Calculated properties

Within DFT-r2SCAN, the (100) surface plane of tetragonal TlGd (No. 123) (Gd termination above Tl and, on the other side, Tl termination above Gd) is found to have a mean surface excess energy per unit area of 1.09 J m⁻² and a half the trace of the mean surface stress tensor (tensile positive) of 0.4 N/m.
triclinic Au2AgF12 (No. 2) was studied in r²SCAN+rVV10, where its E_exfol equals 15.9 meV/Å², its E_exfol/atom equals 27 meV per atom, its ionisation energy I of the free-standing layer equals 10.15 eV and its monolayer electron affinity χ equals 9.38 eV.
The (110) surface plane of β-zinc pyrophosphate (No. 12) (2 O termination above Zn) was studied in DFT-r2SCAN, where its theoretical band gap at the surface equals 4.30 eV.
Within r²SCAN+rVV10, the (101) surface plane of tetragonal In3AgSb2Te2 (No. 115) (In termination above Sb and Ag) is found to have a work function φ of 4.13 eV.
Within r²SCAN with HSE06 band edges, a nitrogen monovacancy in triclinic TiBa4N4 (No. 2) (2i site at (0.08, 0.64, 0.14), in equilibrium with the host's decomposition products) (remark: further charges may be stable) is found to have a charge-state +2 formation energy (E_F at the VB maximum) of -0.24 eV, a charge-state +1 formation energy (E_F at the VB maximum) of 0.46 eV and a charge-state 0 formation energy (E_F at the VB maximum) of 2.12 eV.
Within r²SCAN with HSE06 band edges, interstitial hydrogen in 15R-zinc sulphide is found to have a full width at half maximum of the emission band at room temperature for hole capture at charge -1 of 0.46 eV.
The (103) surface plane of tetragonal ZnSrBa (No. 107) (half a plane of Sr termination above Zn) was studied in DFT-r2SCAN, where its work function φ equals 2.63 eV.
A random alloy of CuBS1.5Se0.5 (I-42d) was studied in DFT-HSE06, where its energy of the lowest conduction band near the k-point (0.23, 0, 1) above the valence-band top equals 2.84 eV.
Within DFT-r2SCAN, a random alloy of Fe3B0.75C0.25 (Pnma) is found to have an avg. NN spacing (Fe–B) of 2.19 Å and an avg. NN spacing (Fe–C) of 2.17 Å.
Within DFT-r2SCAN, the (120) surface plane of orthorhombic LiB6C (No. 38) (LiB termination above 2 B, from the bulk band edges) is found to have an IP of 5.30 eV.
Antimony on the tellurium site in hexagonal ZnTe (zinc telluride) (No. 186) (Wyckoff site 2b, x = 1/3, y = 2/3, z = 0.47) was studied in r²SCAN+rVV10 with HSE06 band edges, where its E(0/−) - E_VBM equals 0.47 eV and its E_CBM - E(0/−) equals 1.86 eV.
Within r²SCAN with HSE06 band edges, Sm on Ca's site in Ca3WO6 (R-3) (in the growth that favours it most) (remark: further charges may be stable) is found to have a formation energy with the Fermi level at midgap of -0.97 eV.
Within r²SCAN+rVV10 with HSE06 band edges, lithium on the cadmium site in trigonal ordered Mg0.5Cd0.5Te (No. 156) (remark: further charges may be stable) is found to have an E(0/−) - E_VBM of 0.23 eV and an E_CBM - E(0/−) of 1.99 eV.
The (01-12) surface plane of 9R-cesium nickel fluoride (half a plane of F termination above Cs, from the bulk band edges) was studied in DFT-HSE06, where its IP equals 7.24 eV.
A substitutional gallium impurity in hexagonal diamond silicon (No. 194) (growth conditions giving the lowest defect formation energy) was studied in r²SCAN with HSE06 band edges, where its charge-state 0 formation energy (E_F at the VB maximum) equals 0.77 eV and its charge-state -1 formation energy (E_F at the VB maximum) equals 0.81 eV.
Within DFT-r2SCAN, the (103) surface plane of tetragonal Co2O5P (No. 141) (O termination above O) is found to have a work function φ of 7.88 eV.